DFT results

Zn6Se5Te (space group Cm, #8) was studied in HSE06, where its theoretical maximum gap around the Fermi energy equals 2.004 eV and its theoretical gap between the highest occupied and lowest unoccupied levels equals 2.004 eV.
Within PBEsol, the (010) surface of La3Ni4Si2 (space group C2/m) (6.0 Å film) is found to have a N(E) within ~0.2 eV of E_F of 0.986 states/eV per atom.
Hf at the vanadium position (Hf_{V}) (next to 3 Ge and 7 Si) in V2Mo2Ge3Si5 (space group Amm2, #38) (substituted fraction x = 1/6) was studied in r²SCAN+rVV10, where its N(E) within ~0.4 eV of E_F equals 0.319 states/eV per atom.
Within PBEsol, Ba2SrPd (010) (space group Immm, #71) (9.1 Å thick film) is found to have a surface energy of 0.42 J/m^2.